DFT results

near-interface C dangling bond with three Si back-bonds at Al$_{2}$O$_{3}$/4H-SiC(0001), 1.0 Å into the 4H-SiC from interface 2, the C face, (000-1), of 4H-SiC against Al2O3, total charge 0, reaction: among the atoms of C• + H2, a step that breaks C-H and Al-H and forms C-H, Al-H and Al-H by r²SCAN + harmonic transition-state theory (remark: one path at one site in one model; a more direct path may be much lower; an end point may not be fully relaxed; more than one step, with one saddle converged; only H's modes are counted; no tunnelling; the same calculation in HSE06 missed its lab check) => reverse H/D kinetic isotope effect at 125 °C 2.5, reverse H/D kinetic isotope effect at 400 °C 1.8